Computed values

crystal  symmetry  method  remark  net magnetization [μB/atom]
ZrCo<sub>4</sub>Rh<sub>5</sub>  #83  r²SCAN  -  1.10
TaCrC  #166  r²SCAN  -  0.00
Ba<sub>3</sub>YN<sub>3</sub>  #12  r²SCAN  -  0.00
CrIr<sub>2</sub>O<sub>7</sub>  #14  r2SCAN+rVV10  the magnetic order is undecided  0.18